DFT results

compound, system, method, remark, sliding energy barrier per unit area [meV Å⁻²], maximum interfacial shear stress between the sliding layers [MPa], 2D elastic coefficient C11 for an individual layer [N/m], 2D elastic coefficient C12 for an individual layer [N/m]
bilayer of PtSSe (Se-Pt-S from the bottom) on PtSSe (S-Pt-Se from the bottom) sliding from AbC AcB to AbC BaC stacking, "site letters run upward through the stack, cations lowercase and anions uppercase", r2SCAN+rVV10, not checked against measurements, 1.811, 443, 86.8, 23.6